Al<sub>4</sub>Ni<sub>3</sub>NaO<sub>12</sub> (Amm2) / DFT (r2SCAN) / calculated E<sub>g</sub> 0.70 eV